bare (0001)-oriented cobalt surface, ordered monolayer of the phosphonic acid C11H25O3P (R-PO(OH)2 → RPO3H* + ½ H2, R = undecyl), grafting density 3.17 molecules/nm², 1 per simulation cell | rev-vdW-DF2 (remark: this kind of calculation missed its lab check) | monolayer thickness (from the uncoated surface's top atom to the molecules', not counting H): 11.3 Å
4H-SiC(0001), with one OH on each top Si atom, ordered monolayer of the silanetriol C12H28O3Si (O-H* + R-Si(OH)3 → O-Si(OH)2R* + H2O, R = dodecyl), grafting density 3.49 molecules/nm², 2 per simulation cell | rev-vdW-DF2 (remark: this kind of calculation missed its lab check; on the hexagonally stacked one of this polytype's two terraces; the silanes aren't cross-linked) | monolayer thickness (from the uncoated surface's top atom to the molecules', not counting H): 12.1 Å
uncoated Cu2O(111) substrate, ordered monolayer of the amine C4H11N (R-NH2 → RNH2*, R = butyl), grafting density 4.84 molecules/nm², 3 per simulation cell | rev-vdW-DF2 (remark: this kind of calculation missed its lab check; a non-stoichiometric surface may be more stable; not every molecule is bonded to the surface; includes a rearrangement of the surface) | monolayer thickness (from the uncoated surface's top atom to the molecules', not counting H): 5.8 Å
uncoated TiN(100) substrate, ordered monolayer of the phosphonic acid C2H7O3P (R-PO(OH)2 → RPO3H* + ½ H2, R = ethyl), grafting density 3.74 molecules/nm², 1 per simulation cell | rev-vdW-DF2 (remark: this kind of calculation missed its lab check) | monolayer thickness (from the uncoated surface's top atom to the molecules', not counting H): 5.0 Å